Simulation summary

At the r²SCAN level, $\mathrm{Ca_{Zr}}$-$\mathrm{Ta_{Zr}}$ in m-zirconia (lowest-energy configuration for each charge state) (remark: the supercell may bias an open shell's anisotropy; not checked against measurements) shows a ∂E^f/∂ε$_{biax}$, (001) plane, tensile ε > 0, q = -2, E$_{F}$ = VBM of -145 meV/% and a rate of change of formation energy with axial tensile strain, stress applied along [100] only, charge -2, electron chemical potential at the valence band maximum of -108 meV/%.